Computed values

AgInCl₂ (space group No. 166) was studied in GGA-PBEsol, where its density equals 4.973 g/cm³, its mean distance to the nearest neighbour equals 2.823 Å, its lattice constant a equals 4.031 Å, its lattice constant c equals 20.90 Å and its mean distance from the In site to its 6 nearest neighbours equals 3.108 Å. Zn₂SSe (space group No. 156) (uniaxial strain ∥ [0001]: +0.5%) was studied in Stillinger-Weber (force field), where its volume equals 21.3 Å³/atom. 2H-MoTe2 (space group P63/mmc) (at 0.5 GPa) was studied in rev-vdW-DF2, where its hole mass (harmonic mean over directions) equals 1.480 m_e. Within GGA-PBEsol, CdMg₂ZnO₄ (space group No. 6) (under +3.38% shear between [010] and [001]) is found to have a hole mass (harmonic mean over directions) of 1.013 m_e, an energy relative to the unstrained cell of 1.535 meV/atom and a shear stress of 1.131 GPa.